According to r2SCAN molecular dynamics, one impact of a neutral 25 eV Ar atom on Si(111), with one H on each top Si atom, after 7.8 exchanges per nm² of H for Cl (incident along the normal, on a line that passes 1.72 Å from Cl 2.1 Å above the top and 1.72 Å from Si at the top, slab at 0 K, depths below the host's highest atom, negative above it) (remark: one trajectory, not a mean) has a depth of the projectile (at 1.2 fs) of -5.33 Å, a depth of the projectile (at 7.1 fs) of -4.68 Å, a depth of the projectile (at 13 fs) of -4.03 Å, a depth of the projectile (at 19.1 fs) of -3.39 Å, a depth of the projectile (at 24.3 fs) of -2.87 Å and a depth of the projectile (at 25.7 fs) of -2.75 Å.